DFT results

Within GGA-PBEsol, the point defect V_Ti (q = 0) (site 1 of 3) in Ti3ZrHfN5 [I4mm] (50-atom supercell, elemental reference states) is found to have an E_form of 2.69 eV. A (110)-oriented surface of Ga2ZnY3 [P4/mmm] (5.0 Å thick) was studied in r²SCAN, where its specific surface energy equals 1.14 J/m2. A (100)-oriented surface of Al2Ga2Ca [P4/nmm] (8.6 Å thick) was studied in rVV10, where its calculated E_g equals 0.00 eV. Within GGA-PBEsol, the point defect Be_Si in cubic BaSi2 (12.5% Be-doped) (remark: doubtful) is found to have a net spin magnetization integrated over the cell of 0.156 μ_B and a largest single-site spin moment (m_max) of 0.028 μ_B. A neutral Se vacancy (site 3 of 4) in Ge7S3Se4 [Cm] (42-atom cell, from the pure elements) was studied in HSE (remark: doubtful: it includes the strain energy of another functional's geometry), where its E_form equals 2.38 eV. Within PET-OMAD-S (machine-learned potential), the point defect C_Si in AgSr2GeSi2 [Fmmm] (1 out of 8) is found to have a substitution energy E_sub of 2.42 eV. Within r²SCAN, the point defect O_Cl (4-fold site) in CdKCl3 [Imma] (1 out of 18) is found to have a net spin magnetization integrated over the cell of 1 μ_B and a largest single-site spin moment (m_max) of 0.899 μ_B. Within r²SCAN, Zn8Pd4La [Cm] is found to have a unit-cell parameter a of 10.35 angstrom, a unit-cell parameter b of 8.780 angstrom and a c-axis length of 10.32 angstrom.